Computed values

clean CoO(100), reaction CoCl2* + pyridine(g) → CoCl2(py)* (py = pyridine) at a top Co atom (originally bonded to 5 O), 1.42 nm² surface cell by r2SCAN+rVV10 (remark: not checked against measurements) => ligand-uptake reaction energy -1.34 eV